crystal, space group, system, method, remark, result
tetragonal Hg2SiS4(101), "I-42m, no. 121", 10.1 Å thick film, DFT-PBEsol, -, electron affinity 4.52 eV
tetragonal SrPd4Si4, "I4/m, no. 87", -, DFT-HSE06, -, density of states within about 0.2 eV of the Fermi level 0.110 states/eV per atom
tetragonal CaNbIr2Al(100), "I-4m2, no. 119", 4.1 Å thick film, SG4, doubtful: it includes the strain energy of another functional's geometry, surface energy 1.76 J/m²
tetragonal Fe2Pt3Ni, "P4/mmm, no. 123", -, HISS, "doubtful: the run may have ended in a false, metastable or unconverged electronic or spin state", magnetic moment 1.40 μB per atom